DFT (LDA) gives NiPdSn$_{2}$ (space group No. 31) an electronic DOS in a window of about ±0.2 eV centered on the Fermi energy of 0.266 states/eV per atom.
DFT-PBE gives CrVO4 (space group Cmmm) (-3% uniaxial strain along [001]) a longest O bond length in the first coordination shell of 1.955 Å and an average transverse strain of 0.918 %.
DFT-r2SCAN gives F$_{6}$FeLiRh (space group No. 102) a calculated E$_{CBM}$ − E$_{VBM}$ over the mesh k-points only (may exceed the true E$_{g}$, taken as 0 if below 0.1 eV) of 0.48 eV.
r2SCAN+D3(BJ) predicts that Pt$_{3}$Se$_{2}$Te$_{4}$ (space group No. 12) (C2/m site ordering, fraction of unlike pairs = 44%) has an electronic DOS in a window of about ±0.2 eV centered on the Fermi energy of 0.294 states/eV per atom and a ΔE vs. Cm order of -6.771 meV/atom.
GFN1-xTB (tight binding) predicts that Co$_{7}$NiSi$_{8}$ (space group No. 146) (biaxially strained by +1.5% in the (0001) plane) has an average volume per atom of 11.7 Å^3/atom.
DFT-PBEsol gives Au3Zn3SnGe (space group Pm) a mean Au-site bond distance (CN = 12) of 2.975 Å.
DFT-r2SCAN predicts that ScInAl2N4 (space group I-4) (-1.2% uniaxial strain along [001]) has an average volume per atom of 12.5 Å^3/atom.
r2SCAN+D3(BJ)-ATM predicts that BaCaTi2O6 (space group P4/mmm) (+3.6% shear strain between [110] and [001]) (remark: doubtful) has a directional harmonic mean hole mass ⟨1/m$_{h}$*⟩⁻¹ of 1.234 m₀.
r2SCAN+rVV10 gives Cu$_{2}$HN (space group No. 160) an electronic DOS in a window of about ±0.2 eV centered on the Fermi energy of 0.130 states/eV per atom.
rev-vdW-DF2 gives a nanosheet of GeSb$_{2}$Se$_{4}$ (+1.5% in-plane biaxial strain) an average nearest-neighbour interatomic distance of 2.797 Å, a distance between the outermost atomic planes of 10.37 Å, a shortest Sb–neighbor distance in the first coordination shell of 2.808 Å and a longest Sb bond length in the first coordination shell of 3.010 Å.
DFT-PBEsol predicts that FeRuV$_{2}$ (space group No. 123) (biaxially strained by -1.6% in the (100) plane) has a total magnetic moment per atom of 0.30 Bohr magnetons per atom.
DFT-PBE gives CsF$_{4}$Lu (space group No. 166) (remark: doubtful; without LO-TO splitting) a highest Γ-point phonon frequency of 459 1/cm.
PBE+U predicts that EuF$_{8}$Gd$_{2}$ (space group No. 12) has a total magnetic moment per atom of 1.91 Bohr magnetons per atom.
DFT-PBEsol gives GeO$_{4}$Si (space group No. 31) a unit cell dimension a of 2.782 Å, a unit cell dimension b of 8.656 Å, a c-axis lattice parameter of 4.304 Å, a ρ$_{calc}$ of 5.277 g/cm^3 and an average nearest-neighbour interatomic distance of 1.814 Å.
LDA (VWN) gives O$_{2}$SnZn (space group No. 107) a directional harmonic mean hole mass ⟨1/m$_{h}$*⟩⁻¹ of 0.495 m₀.
DFT-PBEsol gives C$_{7}$Ge$_{5}$ (space group No. 8) a ρ$_{calc}$ of 5.563 g/cm^3, an average nearest-neighbour interatomic distance of 1.747 Å, a unit cell dimension a of 18.77 Å, a unit cell dimension b of 2.855 Å, a c-axis lattice parameter of 5.073 Å and a β (conventional cell) of 100.9 degrees.
GFN1-xTB (tight binding) predicts that Mo3ReS8 (space group P-6m2) (-1% uniaxial strain along [11-20]) has an electronic DOS in a window of about ±0.4 eV centered on the Fermi energy of 0.205 states/eV per atom, a strain energy E$_{s}$ of 0.582 meV/atom and a uniaxial stress (tension positive) of -1.052 GPa.
PBE+U predicts that CsCoV2O7 (space group P2/c) has an average volume per atom of 13.6 Å^3/atom.
rev-vdW-DF2 predicts that AgNi (space group No. 221) (remark: doubtful: it includes the strain energy of another functional's geometry) has a relative energy E$_{rel}$ (reference: P4/mmm structure) of 19.15 meV/atom.
DFT-PBE gives SSe$_{2}$TeZn$_{4}$ (space group No. 156) (biaxially strained by +1.6% in the (0001) plane) a directional harmonic mean hole mass ⟨1/m$_{h}$*⟩⁻¹ of 0.252 m₀.
DFT-PBE gives AlCNZr (space group No. 123) a softest optical mode frequency at q = 0 (negative if unstable) of 24.18 1/cm.
PBE+D3(BJ) gives CuIn2 (space group P-3m1) (at 2 GPa) an average volume per atom of 19.9 Å^3/atom.
EAM (force field) gives Al$_{3}$Ni (space group No. 221) a longitudinal acoustic velocity (polycrystalline average) of 6.383 km/s, a polycrystalline shear wave velocity of 3.310 km/s and an elastic Debye temperature θ$_{D}$ of 443.4 K.
DFT-r2SCAN gives BaO$_{6}$PbZr$_{2}$ (space group No. 25) a calculated band gap of 3.86 eV.
DFT-PBEsol predicts that BaSc$_{4}$Si$_{3}$ (space group No. 123) (remark: doubtful: it includes the strain energy of another functional's geometry) has an E$_{form}$ of -0.53 eV per atom.
PET-OMAD-S (machine-learned potential) gives Al$_{2}$AsN (space group No. 115) an average volume per atom of 15.7 Å^3/atom.
DFT-PBE predicts that C$_{2}$SiTi (space group No. 186) has a calculated band gap of 1.21 eV.
revPBE predicts that InSn (space group No. 67) has an electronic DOS in a window of about ±0.2 eV centered on the Fermi energy of 0.473 states/eV per atom and a mean Fermi speed of 9.960 10⁵ m/s.
SevenNet-0 (machine-learned potential) gives Sr2TiBiO6 (space group P4/mmm) a softest optical mode frequency at q = 0 (negative if unstable) of -289.8 1/cm.
DFT-PBE predicts that C15b Ni$_{5}$Zr (biaxially strained by -0.8% in the (111) plane) has a unit cell dimension a of 6.682 Å, a ρ$_{calc}$ of 8.565 g/cm^3, an average nearest-neighbour interatomic distance of 2.479 Å, a shortest Ni–neighbor distance in the first coordination shell of 2.334 Å, a longest Ni bond length in the first coordination shell of 2.918 Å and a (111) out-of-plane strain of 0.636 %. In the lab, unstrained Ni5Zr (F-43m) shows a = 6.72 Å.
DFT-PBEsol gives CuPt-ordered AlInP$_{2}$ an average volume per atom of 22.8 Å^3/atom.
DFT-PBE predicts that Ho$_{3}$Ni$_{3}$Sb$_{4}$ (space group No. 220) has an average volume per atom of 21.1 Å^3/atom.